Calculated properties

Calculations on HgCdSi$_2$As$_4$ (I$\bar{4}$, #82) with r2SCAN with spin-orbit coupling yield a valley splitting of the valence edge in r2SCAN of 0.000 meV.
With r2SCAN with spin-orbit coupling, we obtain for B$_2$AsP (R3m, #160) a valley splitting of the valence edge in r2SCAN of 0.000 meV.
Calculations on the indium aluminum arsenide InAl$_4$As$_5$ (P2$_1$, #4) with r2SCAN with spin-orbit coupling yield a valley splitting of the valence edge in r2SCAN of 0.000 meV.